Calculated properties

| Compound | System | Functional | Calculated band gap [eV] |
|---|---|---|---|
| LT-TiPtGe | +1% biaxial strain in the (111) plane, other dimensions held | hybrid DFT (HSE06) | 1.56 |